compound & method & shortest interatomic distance across the interface [angstrom] & dipole potential step across the interface [eV] \\
\hline
ruthenium aluminide (100) deposited on calcium sulfide (100) & r2SCAN+rVV10 & 2.43 & 1.75 \\
Ru7B3(0001) deposited on SrIn2P2(0001) & r2SCAN+rVV10 & 2.34 & 0.41 \\
palladium silicide (10-10) deposited on TcP3(100) & r2SCAN+rVV10 & 2.28 & -0.11 \\
bismuth(0001) deposited on manganese selenide (100) & r2SCAN+rVV10 & 3.25 & -0.19 \\
Ti3B4(001) deposited on BaPdS2(110) & r2SCAN+rVV10 & 1.92 & 0.69 \\
trinickel phosphide (110) deposited on Ca4As2O(001) & r2SCAN+rVV10 & 2.50 & 2.04 \\
HoHg(110) deposited on cubic zinc sulfide (110) & r2SCAN+rVV10 & 2.74 & -0.61 \\
scandium monosulfide (100) deposited on dicesium trisulfide (010) & r2SCAN+rVV10 & 2.31 & 1.21 \\
ScPt3(111) deposited on SrMg2N2(0001) & r2SCAN+rVV10 & 2.06 & 2.11 \\
YZn(110) deposited on strontium nitride bromide (10-14) & r2SCAN+rVV10 & 2.08 & 1.79 \\
nickel(100) deposited on ruthenium monosilicide (100) & r2SCAN+rVV10 & 2.25 & 0.48 \\
cubic tantalum nitride (100) deposited on PtGeSe(010) & r2SCAN+rVV10 & 2.62 & -2.15 \\
rhodium(100) deposited on 4H silicon carbide (10-10) & r2SCAN+rVV10 & 2.00 & -0.05 \\
tantalum ditelluride (20-1) deposited on RbErS2(10-14) & r2SCAN+rVV10 & 3.45 & 0.60 \\
NbIr(110) deposited on CaGa2As2(10-14) & r2SCAN+rVV10 & 2.46 & 1.08 \\
lanthanum tristannide (110) deposited on cadmium telluride (110) & r2SCAN+rVV10 & 2.82 & -0.88 \\